{"formula": "BaMnPtO6", "sg": "P312, #149", "case": "O(i)^{×} defect, cell size N_atoms = 27", "xc": "TASK", "net spin magnetization integrated over the cell [μ_B]": 5, "largest on-site spin moment [μ_B]": 2.868}
{"formula": "CrGa2AlO6", "sg": "R3, #146", "case": "Pt(Cr) defect, 1 of 4 replaced", "xc": "r2SCAN-L", "net spin magnetization integrated over the cell [μ_B]": 10, "largest on-site spin moment [μ_B]": 2.785}
{"formula": "Mg2CdZn2Te5", "sg": "P1, #1", "case": "In(Zn) defect (site 1 of 2), 1 of 6 replaced", "xc": "r²SCAN", "remark": "doubtful", "net spin magnetization integrated over the cell [μ_B]": 0.111, "largest on-site spin moment [μ_B]": 0.025}
{"formula": "Fe4GaAl5", "sg": "P4/mmm", "case": "Zn substituting for Ga, 1 in 4", "xc": "GGA-PBEsol", "remark": "doubtful", "net spin magnetization integrated over the cell [μ_B]": 6.101}
{"formula": "In5P2AsSb2", "sg": "F222, #22", "case": "Fe(In) defect (next to 4 Sb), 1 of 15 replaced", "xc": "AM05", "remark": "doubtful: the moment doesn't fit the electron count, so bands are partly filled on this k-mesh", "net spin magnetization integrated over the cell [μ_B]": 3.736, "largest on-site spin moment [μ_B]": 2.926}
{"formula": "6H-SiC", "case": "Li(Si) defect (site 1 of 3), 1 of 24 replaced", "xc": "r2SCAN+rVV10", "remark": "doubtful: the moment doesn't fit the electron count, so bands are partly filled on this k-mesh", "net spin magnetization integrated over the cell [μ_B]": 1.877, "largest on-site spin moment [μ_B]": 0.365}
{"formula": "NaAuI4O12", "sg": "P1", "case": "Si substituting for I (site 2 of 4), 1 in 8", "xc": "r²SCAN", "net spin magnetization integrated over the cell [μ_B]": 1, "largest on-site spin moment [μ_B]": 0.238}
{"formula": "cotunnite-type SnCl2", "sg": "Pnma, #62", "case": "Au(Sn) defect, 1 of 8 replaced", "xc": "GGA-PBEsol", "net spin magnetization integrated over the cell [μ_B]": 1, "largest on-site spin moment [μ_B]": 0.366}
{"formula": "reidite (ZrSiO4)", "sg": "I41/a", "case": "As substituting for O, 1 in 16", "xc": "WC", "net spin magnetization integrated over the cell [μ_B]": 1, "largest on-site spin moment [μ_B]": 0.451}
{"formula": "SbTe", "sg": "P-3m1, #164", "case": "Pd(Sb) defect (site 2 of 3), 1 of 24 replaced", "xc": "BEEF-vdW", "remark": "doubtful", "net spin magnetization integrated over the cell [μ_B]": 0.954}
{"formula": "Sc3Al3WO12", "sg": "R3, #146", "case": "Vac(Al)^{×} defect, cell size N_atoms = 38", "xc": "GAM", "net spin magnetization integrated over the cell [μ_B]": 1, "largest on-site spin moment [μ_B]": 0.663}
{"formula": "HfTi2SiO8", "sg": "Cmm2", "case": "V substituting for Ti (site 2 of 2), 1 in 4", "xc": "SCAN+rVV10", "net spin magnetization integrated over the cell [μ_B]": 1, "largest on-site spin moment [μ_B]": 0.957}
{"formula": "SrCo4O8", "sg": "R-3m, #166", "case": "Vac(Co)^{×} defect (site 2 of 2), cell size N_atoms = 26", "xc": "HSEsol", "net spin magnetization integrated over the cell [μ_B]": 7, "largest on-site spin moment [μ_B]": 0.980}
{"formula": "MgTa2O6", "sg": "P42/mnm", "case": "P substituting for O (site 2 of 2), 1 in 24", "xc": "GGA-PBEsol", "net spin magnetization integrated over the cell [μ_B]": 1, "largest on-site spin moment [μ_B]": 0.432}
{"formula": "SrH4O2Cl2", "sg": "C2/c", "case": "Se substituting for Cl, 1 in 8", "xc": "r²SCAN", "net spin magnetization integrated over the cell [μ_B]": 1, "largest on-site spin moment [μ_B]": 0.448}
{"formula": "ScNiF5", "sg": "C2/c, #15", "case": "Vac(Ni)^{×} defect, cell size N_atoms = 28", "xc": "WC", "remark": "not the ground state; doubtful: the moment doesn't fit the electron count, so bands are partly filled on this k-mesh", "net spin magnetization integrated over the cell [μ_B]": 4.289, "largest on-site spin moment [μ_B]": 1.603}
{"formula": "SiO2", "sg": "P1, #1", "case": "Nb(Si) defect (site 2 of 4), 1 of 16 replaced", "xc": "MS-B86bl", "net spin magnetization integrated over the cell [μ_B]": 1, "largest on-site spin moment [μ_B]": 0.711}
{"formula": "CaV2O5", "sg": "Pmmn, #59", "case": "Fe(Ca) defect, 1 of 4 replaced", "xc": "r²SCAN", "remark": "not the ground state", "net spin magnetization integrated over the cell [μ_B]": 12, "largest on-site spin moment [μ_B]": 3.628}
{"formula": "Cd6S5Se", "sg": "C222, #21", "case": "Vac(Cd)^{×} defect (next to 4 S), cell size N_atoms = 24", "xc": "LDA", "remark": "doubtful: the moment doesn't fit the electron count, so bands are partly filled on this k-mesh", "net spin magnetization integrated over the cell [μ_B]": 0.609, "largest on-site spin moment [μ_B]": 0.115}
{"formula": "CdZn7S8", "sg": "Pm, #6", "case": "As(S) defect (site 6 of 8), 1 of 16 replaced", "xc": "DD-PBE0", "remark": "doubtful: the k-mesh, or the interpolation on it, may be too coarse", "net spin magnetization integrated over the cell [μ_B]": 1, "largest on-site spin moment [μ_B]": 0.325}
{"formula": "MnSb2O6", "sg": "P-31m, #162", "case": "Mn(Sb)^{×} defect, cell size N_atoms = 27", "xc": "WC", "net spin magnetization integrated over the cell [μ_B]": 17, "largest on-site spin moment [μ_B]": 4.378}
{"formula": "HgMnF6", "sg": "R-3", "case": "neutral Mn vacancy, 32-atom cell", "xc": "r2SCAN+rVV10", "net spin magnetization integrated over the cell [μ_B]": 11, "largest on-site spin moment [μ_B]": 2.549}
{"formula": "K2FeC4O4", "sg": "Fddd", "case": "Mn substituting for Fe, 1 in 4", "xc": "r²SCAN", "net spin magnetization integrated over the cell [μ_B]": 1, "largest on-site spin moment [μ_B]": 0.153}
{"formula": "alpha-Mg2C3", "case": "Ag(Mg) defect, 1 of 16 replaced", "xc": "optB88-vdW", "remark": "doubtful: the moment doesn't fit the electron count, so bands are partly filled on this k-mesh", "net spin magnetization integrated over the cell [μ_B]": 0.744, "largest on-site spin moment [μ_B]": 0.064}